Simulation summary

Task: estimate the GAM result for monoclinic Mn3FeNi4 (P2/m).
Answer: density of states N(E) averaged over approximately EF ± 0.2 eV 0.675 states/eV per atom, DOS spin polarization near EF -60.31 % and maximum local spin moment 3.655 μB

Task: estimate the r2SCAN-L result for Nb2SnS6 (C2/m).
Answer: density of states N(E) averaged over approximately EF ± 0.2 eV 0.457 states/eV per atom